DFT results

| compound | symmetry | case | theory | remark | result | expt. |
|---|---|---|---|---|---|---|
| NaAlSe2O8 | C2/m | - | DFT-PBEsol | - | bulk modulus 40 GPa | - |
| Ru2Al3 | I4/mmm | biaxially strained by -4.5% in the (110) plane, cell otherwise fixed | DFT (r2SCAN) | without LO-TO splitting | top optical phonon 481 cm⁻¹ | - |
| Y3CuO6 | P-1 | - | DFT-PBEsol | doubtful | hole mass (harmonic mean over directions) 1.351 m_e | - |
| CoPt2Ni | P2/m | biaxial ε∥ = +1.2%, (001) plane | DFT-PBEsol | - | density of states within about 0.2 eV of the Fermi level 1.267 states/eV per atom; mean Fermi velocity 2.958 10⁵ m/s; spin polarisation near the Fermi level -69.33 %; largest spin moment on one atom 1.938 μB; energy relative to the unstrained cell 5.606 meV/atom; mean in-plane stress, positive in tension 5.562 GPa | - |
| TiNb2CoIr2Al6 | Cmmm | - | DFT (r2SCAN) | - | volume 14.6 Å³ per atom | - |
| scheelite-type LuVO4 | I4_1/a | biaxial ε∥ = -2.4%, (110) plane | DFT (r2SCAN) | - | energy relative to the unstrained cell 9.699 meV/atom; mean in-plane stress, positive in tension -5.570 GPa | - |
| Mg2SeTe | I-42d | - | SCAN+rVV10 | - | energy of formation -1.19 eV per atom | - |
| Mg2CdZnSeS3 | Cm | - | DFT-PBEsol | - | energy of formation -1.03 eV per atom | - |
| La2PdIrIn4 | Amm2 | - | SCAN | doubtful: it includes the strain energy of another functional's geometry | energy of mixing from LaIrIn2 and LaPdIn2 in the Cmcm structure 7.809 meV/atom | - |
| EuLaZn3In | P3m1 | - | DFT-PBEsol | - | lowest optical phonon at the zone centre (negative if imaginary) 38.71 cm⁻¹ | - |
| V4GaSn | P4/mmm | - | hybrid DFT (HSE06) | - | elastic constant C33 272.5 GPa; elastic constant C44 115.1 GPa; Poisson's ratio (Hill average) 0.272; longitudinal speed of sound in a polycrystal 6.308 km/s; transverse speed of sound in a polycrystal 3.530 km/s; elastic Debye temperature 479.4 K | - |
| WGeSi | C2/c | - | PET-OMat-S (machine-learned potential) | - | lowest optical phonon at the zone centre (negative if imaginary) 117.8 cm⁻¹ | - |
| Ni5Pb | R32 | - | EAM (force field) | - | volume 14.6 Å³ per atom | - |
| NaTlTe2 | P-6m2 | - | SCAN+rVV10 | - | energy of formation -0.48 eV per atom | - |
| TaPt | P4/nmm | - | DFT-PBEsol | - | resistivity at 300 K 15.2 μΩ cm | - |
| SnBr2 | C2/m | -0.75% uniaxial strain along [100] | hybrid DFT (HSE06) | - | theoretical band gap 2.46 eV | unstrained SnBr2 (Pnma): band gap 3.4 eV |
| MgZn2O3 | Imm2 | - | DFT-PBEsol | - | energy of formation -1.87 eV per atom | - |
| Fe3GaZn2 | P6/mmm | - | BEEF-vdW | not the ground state | volume 15.6 Å³ per atom | - |
| Rb3ScAl2Sb3H3 | R3 | - | r²SCAN+D3(BJ)-ATM | - | volume 27.8 Å³ per atom | - |
| HfV2S2Se4 | P3m1 | - | HISS | - | theoretical band gap 0.00 eV | - |
| Cu2ZrP2 | P-3m1 | - | DFT (r2SCAN) | - | density of states within about 0.2 eV of the Fermi level 0.121 states/eV per atom; shear modulus (Hill average) 68.39 GPa; Young's modulus (Hill average) 176.2 GPa; elastic constant C11 254.1 GPa; elastic constant C12 83.51 GPa; elastic constant C13 82.87 GPa | - |
| Cs2KRbTe2 | P-4m2 | - | HSE03+SOC | without LO-TO splitting | top optical phonon 91 cm⁻¹ | - |
| SiC2N4 | Pn-3m | pressure: 1 GPa | r²SCAN+D4 | without LO-TO splitting | top optical phonon 2484 cm⁻¹ | - |
| Ca3Ag2Ga | P4/mmm | - | AM05 | - | volume 23.9 Å³ per atom | - |